When the initial uptake of pentakis(dimethylamido)tantalum after the inhibitor acetic acid (100 Pa; a full layer wherever it stays) on pair of bare Ru(0001) and, as its reference, amorphous SiO₂ with 4.1 OH/nm² (p_precursor = 10 Pa) is calculated with transition-state theory on r2SCAN+rVV10 (no better than guessing on published processes) (remark: this method missed its lab check on sticking probabilities; first steps on ideal surfaces, not a film's selectivity; one patch of a glass that a learned potential made; the slab has a lower form; this approach missed its lab check on selectivity; uptake on Ru(0001) is rough), the log10 of the ratio of the uptake rate on Ru(0001) to that on SiO₂ at 150 °C is -39.0 and the log10 of the ratio of the uptake rate on Ru(0001) to that on SiO₂ at 250 °C is -31.8.